Calculated properties

According to HSE06 hybrid DFT, H-decorated O vacancy near the interface of amorphous SiO$_{2}$ on amorphous InGaZnO$_{4}$ (interface model 2) (6.6 Å into the amorphous InGaZnO4 from interface 1) (remark: one site in one model; shallow levels aren't counted; the passivant doesn't stay bonded at the defect; includes a wider rearrangement of the stack; its depth differs with its charge) has an equilibrium charge state over the entire bandgap of amorphous InGaZnO$_{4}$ of 3 e.